vacancy on the Si site near the SiO2-on-4H-SiC(1-100) interface, at a depth of 3.7 Å in the 4H-SiC from interface 1, site bound to 4 C | r²SCAN (remark: one site in one model; one charge is only metastable; the same calculation in HSE06 missed its lab check) | position of the -3/-4 charge transition level relative to the valence-band maximum of 4H-SiC: 2.94 eV